crystal; symmetry; system; functional; volume [Å3/atom]
ordered Ge0.5Si0.5C; P-6m2, #187; pressure: 1.5 GPa; PBEsol+D3; 14